r²SCAN+U run on monoclinic CuTi2MoO6 (P21/c, monoclinic) finished: volume = 11 Å³ per atom
HSE06 hybrid DFT run on monoclinic SrCa2LaNiFeNb2O12 (Cc, monoclinic) finished: theoretical band gap = 2.6 eV
r²SCAN+rVV10 run on orthorhombic Sc2TiSnO6 (Ibca, orthorhombic) finished: volume = 12 Å³ per atom
r²SCAN+U run on Mn2O3 (R-3) finished: theoretical least direct gap = 1.42 eV; vs lab value: Mn2O3 (ζ, perovskite, P-1): band gap = 0.45 eV (direct)